transition-state theory on r2SCAN+rVV10 run on clean ruthenium (0001) surface, reaction [C2H5O]* + Hf(MeCp)2Me(OMe) → Me* + [C2H5O]Hf(MeCp)2(OMe) (Hf(MeCp)2Me(OMe) = methoxo(methyl)bis(methylcyclopentadienyl)hafnium) at a full inhibitor layer of ethanol (bound by EtOH → C2H5O* + ½ H2; 5.7 per nm²), less one molecule per cell,, supercell area 1.57 nm², p_gas = 10 Pa (remark: not checked against measurements; an unconfirmed saddle; the separated products may be too high; with estimated vibrations) finished: log₁₀ of the net reaction rate per surface site (s⁻¹) at 150 °C, side reactions ignored = -11.2, log₁₀ of the net reaction rate per surface site (s⁻¹) at 250 °C, side reactions ignored = -9.9, log₁₀ of the net reaction rate per surface site (s⁻¹) at 350 °C, side reactions ignored = -9.0
PBEsol ΔSCF on HSE06 geometries run on a-HfO2/a-Al2O3 stack, Al atom (bonded to 4 O at 1.82 to 2.01 Å; 1.6 Å from the defect's centre; 1.9 Å into the amorphous Al2O3 from the interface) at an O vacancy (charge 0; 0.3 Å into the amorphous Al2O3 from the interface) in a stack (remark: atoms' shifts narrowly missed their lab check; one small model of the interface; the frozen core made Al's shifts 12% off in test molecules) finished: ΔBE (Al 2p, same atom, with defect minus without) = -0.65 eV, ΔE_B^initial(Al 2p) vs. the same atom without the defect = -0.02 eV, final-state term of ΔE_B(Al 2p) relative to the same atom in the defect-free model = -0.63 eV
rev-vdW-DF2 run on reaction Ir(C2H4)2(acac)* + O* → Ir(CH3C(O)CC(CH3)O)(C2H4)2* + OH* on Ir(211), acac: acetylacetonate finished: breaking C-H bond distance at the TS = 1.50 Å, d(H–O) at the transition state for the incipient bond = 1.14 Å, transition-state imaginary-mode wavenumber with immobile slab atoms, sign dropped = 957 cm^-1, net QTAIM charge on the adsorbate in the transition state = -0.62 e, ΔZPE‡ (forward) = -0.11 eV
r2SCAN+rVV10 run on wurtzite ZnO doped with Ga (4.17% of cation sites), charge-compensated by cation vacancies (2.08% of cation sites), cell and ions relaxed to zero stress, single Zn45Ga2O48 SQS cell (remark: not checked against measurements) finished: thickness coupling coefficient kt² = 8.4 %
PBEsol + Landauer transport run on W/Ta3SiN2/W via interface, bcc (110) on both sides, with ≈10 Å of melt-quenched Ta3SiN2, min. energy over 3 small samples, stack read from bottom to top, orientation relationship: close-packed rows parallel (remark: the same calculation in r2SCAN missed its lab check on sharp joins of pure metals; a learned potential made the glass) finished: RA product = 3.89 fΩ m², mean electron reflection probability = 77.6 %, ballistic Landauer conductance per unit area = 0.1995 ×10¹⁵ S/m²
r2SCAN run on a-In–Ga–Zn–O with cation ratio In:Ga:Zn = 2:1:2, O atom (bonded to 2 In and 1 Zn; 3.09 Å from the defect) at an O vacancy (charge 0; the missing O was bonded to 1 In and 3 Zn; nearest metals Zn at 1.5 Å, Zn at 1.6 Å, In at 2.0 Å, Zn at 3.1 Å and Ga at 3.6 Å) (remark: such values missed their lab check; a learned potential made the glass) finished: C_Q(¹⁷O) = 5.21 MHz, asymmetry parameter η of the electric field gradient tensor = 0.58
LAK + Boltzmann transport with a constant mean free path run on La5Ni2Al3 (Cmcm, No. 63), r2SCAN-relaxed structure, b < c < a (remark: not checked against measurements) finished: Δρ_⊥/ρ_0 (orbital, averaged over three axes, Bλ = 100 T·nm) = 4.0 %, Δρ_⊥/ρ_0 (orbital, averaged over three axes, Bλ = 1000 T·nm) = 76 %, longitudinal orbital MR (three-axis average, field × mean free path = 100 T nm) = 2.0 %, longitudinal orbital MR (three-axis average, field × mean free path = 1000 T nm) = 29 %
ωB97M-V//ωB97X-D3(BJ) run on gas-phase dissociation IrCp(py) → Ir(py) + Cp, py: pyridine (remark: not checked against measurements) finished: BDE(0 K) = 5.10 eV